Computed values

We ran G₀W₀@HSE06 with spin-orbit coupling on MgPt2Ge (space group Cmcm) and found that its G₀W₀ margin of the topological class is 0.62 eV.